Simulation summary

Formula & Symmetry & System & Method & IP [eV] \\
\hline
barium fluorapatite (Ba₅FO₁₂P₃) & - & (112̄0) slab, terminated by half a plane of Ba₄F₂ over O, from the bulk band edges & HSE06 & 6.18 \\
As₂CaIn₂ & R3̄m & (101̄1) slab, terminated by In over As, from the bulk band edges & r2SCAN+rVV10 & 3.66 \\
chalcopyrite-ordered AsGa₂Sb & - & (101) slab, terminated by half a plane of Sb over Ga, from the bulk band edges & HSE06 & 4.67 \\
Rb2CoF4 & I4/mmm & (001) surface, ending in RbF over CoF2, from the bulk band edges & HSE06 & 4.84 \\
Sr3ZnCoO6 & C2/c & (110) surface, ending in Sr over O, from the bulk band edges & r2SCAN+U & 4.13 \\
Cu₂LuO₄ & I4₁/a & (110) slab, terminated by O over 2 Cu, from the bulk band edges & r²SCAN & 5.82 \\
2-MnP₄ & P1̄ & (010) slab, terminated by P over P and Mn, from the bulk band edges & HSE06 & 5.78 \\
BPSi₂ & I4̄2d & (101) slab, terminated by half a plane of Si over P, from the bulk band edges & HSE06 & 5.39 \\
Ag2SiS3 & P21/c & (001) surface, ending in half a plane of Ag over 2 S, Ag, S, 2 Si, S, Ag, 2 S, 2 Ag and 2 S, from the bulk band edges & HSE06 & 6.10 \\
MnO₆SeSr & P312 & (0001) slab, terminated by half a plane of Sr over 3 O, from the bulk band edges & r2SCAN+U & 3.88 \\
LaO₄P & P6₂22 & (213̄0) slab, terminated by O (out of LaPO₆) over O, half a plane of La₂P₂O₂, O, LaPO₅ (out of LaPO₆) and O, from the bulk band edges & HSE06 & 8.39 \\
Ba₃GeMgN₄ & Pnna & (001) slab, terminated by 3 Ba over 2 N, from the bulk band edges & r²SCAN & 2.01 \\
LiSr2Fe2N3 & C2/c & (110) surface, ending in half a plane of N over LiSrFe, from the bulk band edges & HSE06 & 2.87 \\
C₄H₂₀MnN₄O₁₈V₆ & P1̄ & (011̄) slab, terminated by H (out of O₂H₂) over half a plane of H, COH (out of C₂OH₂), half a plane of H, 2 N, CH (out of C₂OH₂), half a plane of H, VO₂, H, O₂H (out of O₂H₂) and O, from the bulk band edges & HSE06 & 6.17 \\
LiClO₄·3H₂O & P6₃mc & (101̄0) slab, terminated by 2 O over ClOH₂, from the bulk band edges & r2SCAN+rVV10 & 8.20 \\
MgSe₂Zn & P3m1 & (101̄0) slab, terminated by MgSe over ZnSe, from the bulk band edges & HSE06 & 6.23 \\